Computed values

We ran rev-vdW-DF2 on r²SCAN+rVV10 geometries on one NO molecule in amorphous TiSi2O6 (remark: not checked against measurements; a learned potential made the glass; the search can miss sites where the gas takes an electron or reacts; in some cells the top is approximate, as no saddle converged) and found that its gas permeation barrier, taken as the maximum insertion energy along the easiest path through the glass with respect to the free gas (median of 5 supercells) is 0.82 eV.
When one N2 molecule in amorphous Al3O3N (at one cell's bottleneck, in a ring of 5 Al, 2 N and 3 O atoms, centred 2.01 Å from the nearest atom of the undisturbed glass, closest contact N to O 2.15 Å) is calculated with rev-vdW-DF2 on r²SCAN+rVV10 geometries (remark: not checked against measurements; a learned potential made the glass; bonds of the glass change; for the intact gas, which may also react with the glass; the gas is partly an ion, which semilocal DFT favours; a lower path may be missing), the activation energy for permeation, from the gas phase to the top of the easiest path through the glass is 5.49 eV and the Ea for diffusion (highest transition state on the easiest route through the glass vs. the most stable site) is 3.41 eV.